{"formula": "monoclinic Sc₃AsTe₂", "sg": "C2/c", "case": "neutral antisite Te on the Sc sublattice (Te_Sc) (site 2 of 2), calculated in a cell of 36 atoms", "xc": "GGA-PBEsol", "D(E) averaged from about 0.4 eV below to about 0.4 eV above E_F [states/eV per atom]": 0.475}
{"formula": "CoCrP2", "sg": "P21/m", "case": "Fe substituting for Co, 25% Fe", "xc": "HSE06 hybrid DFT", "D(E) averaged from about 0.4 eV below to about 0.4 eV above E_F [states/eV per atom]": 0.379}
{"formula": "tetragonal Ca₃Ag₂Ga", "sg": "P4/mmm", "xc": "GGA-PBEsol", "D(E) averaged from about 0.4 eV below to about 0.4 eV above E_F [states/eV per atom]": 0.588}
{"formula": "tetragonal W₃MoGe₄Si₄", "sg": "P4mm", "case": "neutral vacant Ge site (Va_Ge) (next to 1 Mo, 5 Si and 4 W), calculated in a cell of 48 atoms", "xc": "GGA-PBEsol", "D(E) averaged from about 0.4 eV below to about 0.4 eV above E_F [states/eV per atom]": 0.270}
{"formula": "Ti2CoAl", "sg": "I4/mmm", "xc": "GGA-PBEsol", "D(E) averaged from about 0.4 eV below to about 0.4 eV above E_F [states/eV per atom]": 1.029, "spin polarization around the Fermi energy [%]": 4.71, "maximum local spin moment [Bohr magnetons]": 0.505}
{"formula": "tetragonal TiNbZn₆", "sg": "P4/mmm", "xc": "BEEF-vdW", "D(E) averaged from about 0.4 eV below to about 0.4 eV above E_F [states/eV per atom]": 0.566}
{"formula": "Mg2VO4", "sg": "Fd-3m", "case": "Mn substituting for V, 1 in 4", "xc": "GGA-PBEsol", "D(E) averaged from about 0.4 eV below to about 0.4 eV above E_F [states/eV per atom]": 0.360, "spin polarization around the Fermi energy [%]": 87.61, "net spin magnetisation per cell [Bohr magnetons]": 6, "maximum local spin moment [Bohr magnetons]": 3.556}
{"formula": "hexagonal Ca₅Mg", "sg": "P6̄m2", "case": "neutral antisite Mg on the Ca sublattice (Mg_Ca) (site 2 of 3), calculated in a cell of 24 atoms", "xc": "HSE06 hybrid DFT", "D(E) averaged from about 0.4 eV below to about 0.4 eV above E_F [states/eV per atom]": 0.853}
{"formula": "orthorhombic InSb (indium monoantimonide)", "sg": "Cmcm", "case": "Ga atom occupying an In lattice site (Ga_In) (site 1 of 2), 16.7% Ga doping", "xc": "r2SCAN meta-GGA", "D(E) averaged from about 0.4 eV below to about 0.4 eV above E_F [states/eV per atom]": 0.373}
{"formula": "monoclinic SrY₂Ag₂Al₇", "sg": "C2/m", "case": "neutral vacant Ag site (Va_Ag), calculated in a cell of 36 atoms", "xc": "HSE06 hybrid DFT", "D(E) averaged from about 0.4 eV below to about 0.4 eV above E_F [states/eV per atom]": 0.358}
{"formula": "tetragonal Pd₃Ge", "sg": "I4/mcm", "case": "Ag atom occupying a Pd lattice site (Ag_Pd) (13-fold site), 1 of 24 replaced", "xc": "GGA-PBEsol", "D(E) averaged from about 0.4 eV below to about 0.4 eV above E_F [states/eV per atom]": 0.289}
{"formula": "Mg2PtPd", "sg": "Cmmm", "case": "Ni substituting for Pt, 1 in 8", "xc": "GGA-PBEsol", "D(E) averaged from about 0.4 eV below to about 0.4 eV above E_F [states/eV per atom]": 0.251}
{"formula": "L12 AlCu₃", "xc": "AM05", "D(E) averaged from about 0.4 eV below to about 0.4 eV above E_F [states/eV per atom]": 0.295}
{"formula": "tetragonal Rh₂Ni₂AsP", "sg": "P4mm", "case": "Cu atom occupying a Rh lattice site (Cu_Rh) (next to 1 P), 1 of 8 replaced", "xc": "GGA-PBEsol", "D(E) averaged from about 0.4 eV below to about 0.4 eV above E_F [states/eV per atom]": 0.389}
{"formula": "hexagonal Hf₃PtCu₂Zn₃", "sg": "P6̄2m", "xc": "LAK", "D(E) averaged from about 0.4 eV below to about 0.4 eV above E_F [states/eV per atom]": 0.618}
{"formula": "orthorhombic V₂AuS₄", "sg": "Imm2", "xc": "HSE06 hybrid DFT", "D(E) averaged from about 0.4 eV below to about 0.4 eV above E_F [states/eV per atom]": 0.479}
{"formula": "monoclinic Sc₈FeCu₂", "sg": "C2/m", "xc": "r2SCAN meta-GGA", "D(E) averaged from about 0.4 eV below to about 0.4 eV above E_F [states/eV per atom]": 0.700}
{"formula": "tetragonal CoGaGe", "sg": "P4/nmm", "case": "Cu atom occupying a Co lattice site (Cu_Co), 1 of 8 replaced", "xc": "r2SCAN meta-GGA", "D(E) averaged from about 0.4 eV below to about 0.4 eV above E_F [states/eV per atom]": 0.347, "spin polarization around the Fermi energy [%]": 0.70, "net spin magnetisation per cell [Bohr magnetons]": 4.429, "maximum local spin moment [Bohr magnetons]": 0.792}
{"formula": "ZrIrCo4", "sg": "F-43m", "case": "neutral Co-on-Ir antisite, 24-atom cell", "xc": "r2SCAN meta-GGA", "D(E) averaged from about 0.4 eV below to about 0.4 eV above E_F [states/eV per atom]": 1.004, "spin polarization around the Fermi energy [%]": -57.83, "net spin magnetisation per cell [Bohr magnetons]": 29.15, "maximum local spin moment [Bohr magnetons]": 1.922}
{"formula": "TiCoPdGa", "sg": "I-4m2", "case": "Pb substituting for Ga, 1 in 8", "xc": "r2SCAN+SOC", "D(E) averaged from about 0.4 eV below to about 0.4 eV above E_F [states/eV per atom]": 0.639}
{"formula": "tetragonal Sc₂HfIn₃", "sg": "P4/mmm", "case": "neutral antisite Hf on the In sublattice (Hf_In) (next to 4 Hf, 4 In and 4 Sc), calculated in a cell of 24 atoms", "xc": "r2SCAN+SOC", "D(E) averaged from about 0.4 eV below to about 0.4 eV above E_F [states/eV per atom]": 0.819}
{"formula": "rhombohedral Ti₃WRu₄", "sg": "R3̄m", "case": "neutral antisite Ru on the Ti sublattice (Ru_Ti) (site 2 of 2), calculated in a cell of 32 atoms", "xc": "r2SCAN meta-GGA", "D(E) averaged from about 0.4 eV below to about 0.4 eV above E_F [states/eV per atom]": 0.615}
{"formula": "Hf7C2N5", "sg": "I4/mmm", "case": "Ti substituting for Hf (site 3 of 4), 14.3% Ti", "xc": "DFT-LDA", "D(E) averaged from about 0.4 eV below to about 0.4 eV above E_F [states/eV per atom]": 0.264}
{"formula": "Nb2W2S5Se3", "sg": "Pm", "case": "P substituting for S (site 2 of 5), 1 in 10", "xc": "HSE06+D3(BJ)", "D(E) averaged from about 0.4 eV below to about 0.4 eV above E_F [states/eV per atom]": 0.345}
{"formula": "monoclinic Sc₆N₅", "sg": "C2/m", "xc": "LDA (VWN)", "D(E) averaged from about 0.4 eV below to about 0.4 eV above E_F [states/eV per atom]": 0.261}
{"formula": "Nb5Se2", "sg": "I4/mmm", "xc": "rev-vdW-DF2", "D(E) averaged from about 0.4 eV below to about 0.4 eV above E_F [states/eV per atom]": 0.734}
{"formula": "Ta2W2S3Se5", "sg": "P3m1", "case": "neutral Se vacancy (site 1 of 5), 48-atom cell", "xc": "r2SCAN-L", "D(E) averaged from about 0.4 eV below to about 0.4 eV above E_F [states/eV per atom]": 0.377}
{"formula": "tetragonal Ca₂Ag₃Ga₄Al", "sg": "P4̄m2", "xc": "r2SCAN+rVV10", "D(E) averaged from about 0.4 eV below to about 0.4 eV above E_F [states/eV per atom]": 0.406}
{"formula": "orthorhombic Hf₂TiVO₈", "sg": "Pmmm", "xc": "r2SCAN meta-GGA", "D(E) averaged from about 0.4 eV below to about 0.4 eV above E_F [states/eV per atom]": 0.068, "spin polarization around the Fermi energy [%]": 99.75, "maximum local spin moment [Bohr magnetons]": 0.833}
{"formula": "cubic HfTiF₆", "sg": "Fm3̄m", "xc": "GGA-PBEsol", "D(E) averaged from about 0.4 eV below to about 0.4 eV above E_F [states/eV per atom]": 0.447, "spin polarization around the Fermi energy [%]": 98.38, "maximum local spin moment [Bohr magnetons]": 1.328}
{"formula": "tetragonal La₂Au₃ZnGa₄", "sg": "P4̄m2", "case": "Ge atom occupying a Ga lattice site (Ge_Ga) (site 1 of 3), 1 of 16 replaced", "xc": "HSE06 hybrid DFT", "D(E) averaged from about 0.4 eV below to about 0.4 eV above E_F [states/eV per atom]": 0.363}
{"formula": "Fe3AlSi2", "sg": "P6/mmm", "xc": "optPBE-vdW", "D(E) averaged from about 0.4 eV below to about 0.4 eV above E_F [states/eV per atom]": 0.654, "spin polarization around the Fermi energy [%]": -54.51, "maximum local spin moment [Bohr magnetons]": 1.379}